r²SCAN gives the (11-20) surface of Al3InAsSb3 [R3m, no. 160] (13.0 Å film) a surface formation energy of 0.97 J m-2.
SevenNet-l3i5 (machine-learned potential) gives an Y_La center in L12 lanthanum tristannide (1 in 8) a substitutional energy of 0.57 eV.
PBE+D3(BJ) gives a Zn_Ga center in In3GaSe3S [P3m1, no. 156] (1 in 4) an a of 3.925 angstrom, a cell length c of 16.26 angstrom, a ⟨dNN⟩ (dopant site, 4-fold coordination) of 2.480 angstrom and a per-atom volume change ΔV/V0 of -1.074 %.
HSE06@PBE gives the (110) surface of rock-salt barium telluride [Fm-3m, no. 225] (17.5 Å film) a calculated Eg of 2.02 eV.
GGA-PBE gives a nanosheet of InSbTe2Se an ionisation energy of 5.25 eV.
BLYP+D3 gives a Vac_Hg[0] center in HgCdSTe [P-4m2, no. 115] (32-atom cell, from the pure elements) (remark: doubtful: it includes the strain energy of another functional's geometry) a formation enthalpy of 1.66 eV.
r²SCAN gives Ag substituting for Pt in FePtNi6 [P4/mmm] (1 in 4) (remark: doubtful: it includes the strain energy of another functional's geometry) a substitutional energy of 1.09 eV.
r²SCAN gives HfSn2SiO8 [P-1, no. 2] (remark: doubtful: it includes the strain energy of another functional's geometry) a formation energy of -2.49 eV atom⁻¹.
RPBE+D3 predicts that the (10-10) surface of wurtzite cadmium telluride (15.9 Å film) (remark: doubtful: it includes the strain energy of another functional's geometry) has a surface formation energy of 0.25 J m-2.
GGA-PBEsol gives the (010) surface of NbVC [P2_1/m, no. 11] (7.5 Å film) a surface formation energy of 3.31 J m-2.
GGA-PBE predicts that the (110) surface of chalcopyrite ZnSnP2 [I-42d] (7.9 Å film) (remark: doubtful: it includes the strain energy of another functional's geometry) has a surface formation energy of 0.74 J m-2.
GGA-PBE predicts that an Al_In center (6-fold site) in shandite-type Ni3In2S2 (1 in 8) has an electronic density of states near the Fermi level (within about 0.4 eV) of 0.481 states/eV per atom.
GGA-PBEsol gives a Vac_N[0] center (next to 4 Ge) in ordered Si0.5Ge2.5N4 [R-3m, no. 166] (28-atom cell) a mean outward relaxation of the nearest neighbours around the defect of -0.027 angstrom and a maximum host-atom displacement Δr_max of 0.160 angstrom.
DFT-LDA gives the (11-20) surface of MgAl2 [P-3m1, no. 164] (4.4 Å film) (remark: doubtful) an electronic density of states near the Fermi level (within about 0.2 eV) of 0.514 states/eV per atom.
GGA-PBEsol gives the (010) surface of Cu2InAlO4 [C2/m, no. 12] (7.6 Å film) a surface formation energy of 0.96 J m-2.
GGA-PBEsol gives a Vac_Pb[0] center (site 1 of 2) in KNaLi6Pb2O8 [P1, no. 1] (36-atom cell) (remark: doubtful) a calculated largest Eg near the Fermi energy of 1.216 eV.
DFT-LDA gives a Mn_Sc center (site 1 of 3) in Sc5AlN6 [C2/m, no. 12] (1 in 15) an a of 10.20 angstrom, a length of lattice vector b of 3.076 angstrom, a cell length c of 8.712 angstrom, a ⟨dNN⟩ (dopant site, 6-fold coordination) of 2.097 angstrom and a per-atom volume change ΔV/V0 of -1.937 %.
GGA-PBE predicts that the (010) surface of ordered TiSi0.5Ge0.5 [C2/m, no. 12] (5.5 Å film) has a surface formation energy of 1.63 J m-2.
DFT-LDA predicts that B20 MnSi [P213] has an a of 4.435 angstrom, a density ρ of 6.323 g/cm³, a mean nearest-neighbour (NN) spacing of 2.244 angstrom and a minimum atomic pair distance r_min of 2.244 angstrom. In the lab, it shows a = 4.557 Å (cubic) and a density of 5.98 g/cm³ (cubic).
HSE06@PBE predicts that the (110) surface of elpasolite (dipotassium sodium hexafluoroaluminate) (11.5 Å film) has an electron affinity of 1.76 eV.
PBE+D3(BJ) gives a nanosheet of NbSSe [P-3m1, no. 164] (2 layers) a mean nearest-neighbour (NN) spacing of 2.507 angstrom, a distance between the outermost atomic planes of 9.253 angstrom and a mean interlayer d-spacing of 5.934 angstrom.
GGA-PBE gives IrPtGeSi [Pmc21] an electronic density of states near the Fermi level (within about 0.2 eV) of 0.147 states/eV per atom.
GGA-PBEsol predicts that the (100) surface of CuSe2 [Pnnm] (5.0 Å film) has a surface formation energy of 0.53 J m-2.
GGA-PBE gives the (100) surface of HfTiGe2Si2 [C2, no. 5] (6.6 Å film) an electronic density of states near the Fermi level (within about 0.2 eV) of 0.598 states/eV per atom.